The (10-10) facet of As1 S2 Sc3 (No. 164) (6.4 Å thin film) was studied in DFT (PBEsol), where its γ_surf equals 1.4 J/m².
The (010) surface of HfTiNi2 (P21/m) (9.9 Å film) was studied in DFT (PBEsol), where its γ_surf equals 2.3 J/m².
Within r2SCAN+SOC, the (100) surface of La2Cu2O5 (Pbam) (10.8 Å film) is found to have a γ_surf of 1.6 J/m².
Within DFT (r2SCAN), the (110) facet of Cu1 Pd2 Sc3 (No. 123) (9.2 Å thin film) is found to have a γ_surf of 1.3 J/m².